PET-OMat-S (machine-learned potential) gives RbTe2Y (R-3m) a GH of 16.39 GPa, a Young's modulus (Voigt–Reuss–Hill average) of 40.84 GPa, a C11 of 51.05 GPa, a C12 of 13.92 GPa, a C13 of 16.45 GPa and a C33 of 45.70 GPa.

PET-OMAD-S (machine-learned potential) gives AgMoPt (I4mm) a GH of 84.74 GPa, a Young's modulus (Voigt–Reuss–Hill average) of 222.5 GPa, a C11 of 348.9 GPa, a C12 of 110.7 GPa, a C13 of 151.3 GPa and a C33 of 264.7 GPa.